DFT results

At the r2SCAN level, an O atom (bonded to 2 Ga and 1 Zn; 3.94 Å from the defect) at an O vacancy (charge 0; the missing O was bonded to 3 In; nearest metals In at 1.7 Å, In at 1.9 Å, In at 2.0 Å, Zn at 3.1 Å and Zn at 3.4 Å) in reduced-density amorphous InGaZnO4 (ρ = 4.75 g cm⁻³) (remark: not checked against measurements; a learned potential made the glass; with the core hole its sign may differ) shows an O 1s XPS binding energy shift (initial-state approximation) referenced to the mean of all O sites in the defect-free film of -0.08 eV and an initial-state contribution to the O 1s binding energy shift, referenced to the same atom with no defect present of 0.03 eV.